Computed values

According to hybrid DFT (HSE06), Fe2Pt2PdMn2Ni in #12 has a computed electronic band gap of 0.00 eV.